1. Ge2SnTiO6 (space group P4/mmm, #123): PBE0 computed smallest direct gap 3.716 eV
2. Na3CuI4 (space group R-3m, #166): PET-MAD-S 1.6 (machine-learned potential) energy of formation -1.20 eV/atom
3. Sn5MgO6 (space group P4mm, #99), +0.75% biaxial strain in the (001) plane: DFT-LDA mean electron mass 0.32 m_e
4. Mo2Se3S, two-dimensional crystal: r²SCAN (remark: doubtful) electron affinity 4.31 eV
5. AlNi (space group R-3m): r²SCAN density of states within about 0.2 eV of the Fermi level 0.376 states/eV per atom, mean Fermi velocity 6.687 10⁵ m/s
6. indium monotelluride (InTe), two-dimensional crystal: PET-OMat-S (machine-learned potential) energy of formation -0.35 eV/atom
7. SnPtSe4, two-dimensional crystal, -2% biaxial strain in its plane: GGA-PBEsol mean distance to the nearest neighbour 2.526 Å, height between the outermost atoms 3.068 Å, shortest distance from Sn to its first shell of neighbours 2.658 Å, longest distance from Sn to its first shell of neighbours 2.681 Å
8. Cr3GeO8 (space group Pmmm, #47), on the lattice of Cr3SiO8: MS2 net moment 0.50 μB/atom
9. CoSi2 (space group P6/mmm): r²SCAN (remark: doubtful: it includes the strain energy of another functional's geometry) energy of formation 0.48 eV/atom; vs measured: CoSi2 (Fm-3m): formation enthalpy -24.6 kcal/mol, or -0.356 eV/atom (298 K)
10. Au6CdZrSe6 (space group R3, #146), at 6 GPa: HSEsol computed band gap 0.47 eV
11. HfVSe4 (space group P-3m1), -2% biaxial strain in the (0001) plane: PBE+D3(BJ) lattice constant a 3.486 Å, lattice constant c 23.84 Å, density 7.218 g/cm³, mean distance to the nearest neighbour 2.567 Å, shortest distance from Hf to its first shell of neighbours 2.626 Å, longest distance from Hf to its first shell of neighbours 2.628 Å
12. wurtzite aluminium phosphide: vdW-DF-C09 computed band gap 1.90 eV; vs measured: AlP (F-43m): band gap 2.45 eV (300 K)